Computed values

Al at the (21-31) twin boundary in hcp Ru, substituting for Ru 1.3 Å from the boundary plane, one solute atom per 0.93 nm² by DFT-r2SCAN (remark: this method missed its lab check) => segregation energy relative to a substitutional site in bulk Ru (negative = favorable segregation) -0.55 eV
amorphous HfO2 film surface with an areal OH density of 6.7/nm², reaction O-H* + Ru(tmm)(CO)3 → O-Ru(CO)3(tmm·H)* (Ru(tmm)(CO)3 = tricarbonyl(trimethylenemethane)ruthenium) at a full inhibitor layer of (dimethylamino)trimethylsilane (bound by SiMe3(NMe2) + H* → SiC3H9* + C2H7N; 2.5 per nm²), less one molecule per cell,, surface cell area 1.19 nm², p = 10 Pa by transition-state theory on ωB97M-V//r2SCAN+rVV10 (remark: not checked against measurements; one patch of a glass that a learned potential made; with estimated vibrations) => log k (base 10, k in s⁻¹) for the surface reaction from the adsorbed state at 250 °C -6.1
the reaction SiH2Cl2* → SiHCl2* + H* on Mo(111) by rev-vdW-DF2 (remark: it probably has a faster way to split) => Si-H separation at the saddle point for the dissociating bond 2.20 angstrom, ν_imag of the transition state (magnitude, slab frozen) 354 cm^-1, net Bader charge of the adsorbate at the transition state -0.89 e, zero-point energy contribution to the forward activation barrier -0.04 eV
Sc + Bi system (two neutral atoms in free space), lowest-energy electronic solution found, vs. two non-interacting atoms by scalar-relativistic ωB97M-V (remark: not checked against measurements; lacks spin-orbit coupling, which matters here) => interaction energy ΔE_int at 1.1 Å 136.8 eV, interaction energy ΔE_int at 1.2 Å 93.61 eV, interaction energy ΔE_int at 1.3 Å 64.38 eV, interaction energy ΔE_int at 1.4 Å 43.92 eV, interaction energy ΔE_int at 1.5 Å 29.96 eV, interaction energy ΔE_int at 1.6 Å 20.18 eV
amorphous Al2O3 on an amorphous SiO2 substrate, Al atom (bonded to 4 O at 1.71 to 1.86 Å; 2.3 Å from the defect's centre; 2.8 Å into the amorphous Al2O3 from the interface) at interstitial H (charge +1; 4.0 Å into the amorphous Al2O3 from the interface) in a stack by DFT-HSE06 (remark: one small model of the interface) => aluminum partial atomic charge (IAO scheme, ground state) 1.41 e
the gas-phase dissociative electron attachment e⁻ + HfF2(NH2) → HfF2 + NH2⁻ by r2SCAN-D4//ωB97X-D3(BJ) (remark: not checked against measurements; the spin-orbit correction may lower a closed shell slightly too much) => 0 K thermochemical limit for the reaction 4.02 eV
the aqueous cleavage of the Si-O bond of Si(OH)3-OZr(OH)3 (a cluster model of a silicate of Zr) by HF2⁻, 3 further explicit waters, etchant at 1 mol/L, associative path by ωB97M-V/SMD//B3LYP-D4 (remark: this method missed its lab check; the change with temperature is unreliable; the metal has fewer neighbors than in many solids, so may react far more easily than its film; the metal may hold too few waters; forms with a further bridge, which can be much lower, were left out) => ΔG‡ at 80 °C (maximum rise in G from the reactants or any prior minimum) 46.3 kJ/mol, lg(k/s⁻¹) per bond from Eyring theory at 80 °C and c(etchant) = 1 mol/L 6.0
GaAs, point defect Re_Ga, net spin moment: 1 μB for charge +1, 0 μB for charge 0 by r2SCAN + one-dimensional multiphonon theory with HSE06 coupling (remark: from an extrapolated curve; other routes probably dominate; such values missed their lab check badly, and real capture can be far faster) => direct nonradiative multiphonon hole capture cross section at T = 300 K, initial charge state 0 9.7e-18 cm²
Ga-Zn-O in the amorphous phase (Ga:Zn at. ratio 5:1), O atom (neighbours Ga at 1.82 Å (which has 4 O), Ga at 1.83 Å (4 O), Zn at 2.11 Å (5 O); 2.65 Å from the defect) at an O vacancy (charge +2; the missing O was bonded to 3 Ga; nearest metals Ga at 2.3 Å, Ga at 2.3 Å, Ga at 2.6 Å, Ga at 2.8 Å and Ga at 3.5 Å) by HSE06 ΔSCF on r2SCAN geometries (remark: not checked against measurements; a learned potential made the glass; without the cell's charged background, about 0.2 eV higher per unit of positive charge) => O 1s XPS binding energy shift vs. the mean over O atoms in the defect-free film -0.24 eV
4H-SiC (space group P63mc), N_i-N_i complex, 4H polytype, charge -2, Cs symmetry, local vibrational mode: the 3rd highest of 6 found about its light atoms, shared by the defect's N and N by DFT-r2SCAN (remark: further local modes may be missing) => mode frequency (harmonic) 1049 cm^-1, harmonic wavenumber ν̃ with both of the defect's nitrogen-14 atoms replaced by nitrogen-15 1030 cm^-1, harmonic vibrational frequency with carbon-13 substituted for carbon-12 at a neighbouring site 1.44 Å from the defect's nitrogen atom 1036 cm^-1
Al-substituted SiGe (F-43m, 3.12% Al occupancy on the Ge site, 7.3×10²⁰ cm⁻³), ordered alloy, periodically repeated neutral dopants, lattice constants fixed at the undoped r2SCAN values, no SOC by TASK on r2SCAN geometries (remark: not checked against measurements) => scattering potential of the dopant for valence band holes (product of cell volume and r.m.s. matrix element, wave vector change 0.57 Å⁻¹, 0.34 eV from the band edge) 68 eV Å³
the gas-phase dissociative ionization e⁻ + SiH2(OMe)2 → SiH2(OMe)⁺ + OCH3 + 2 e⁻ by CCSD(T)//ωB97X-D3(BJ) (remark: not checked against measurements) => 0 K thermochemical limit for the reaction 12.08 eV
O-vacancy defect in a-In-Ga-Zn-O of metal composition In:Ga:Zn = 10:1:1 (atomic), 177-atom model no. 4 by DFT-HSE06 (remark: a learned potential made the glass; not checked against measurements; the RPA puts such levels lower in energy; the neutral vacancy may ionise in a larger cell) => trap depth below E_C of the (+2/0) level, with the energetically preferred site taken for each charge -0.64 eV
reduced-density amorphous InGaZnO4 (ρ = 5.24 g cm⁻³), In atom (bonded to 6 O; 2.97 Å from the defect) at interstitial H (charge -1; as H on metal; nearest metals Ga at 1.6 Å, Zn at 2.4 Å, Zn at 2.4 Å, Zn at 2.8 Å and In at 3.0 Å) by DFT-r2SCAN (remark: not checked against measurements; a learned potential made the glass; usually not the lowest form at this charge; without the cell's charged background, about 0.2 eV higher per unit of positive charge; with the core hole its sign may differ) => In 1s XPS binding energy shift (initial-state approximation) referenced to the mean of all In sites in the defect-free film -0.49 eV, initial-state chemical shift of the In 1s XPS binding energy from the same atom's defect-free value -0.19 eV
gaseous ZnEt, name: ethylzinc by r2SCAN-D4//ωB97X-D3(BJ) (remark: not checked against measurements) => ionisation energy (vertical) 7.20 eV, IP_ad 7.09 eV, electron affinity at the fixed neutral geometry 0.60 eV, adiabatic electron affinity 0.68 eV, vertical detachment energy (VDE) of the anion 0.72 eV
c-C5H5(a) → c-[CCHCHCHCH](a) + H(a) on Al3Ta(110) (Al-terminated) by optB88-vdW//rev-vdW-DF2 (remark: the same calculation in rev-vdW-DF2 missed its lab check) => activation energy (E_a) relative to the adsorbed reactant state 1.66 eV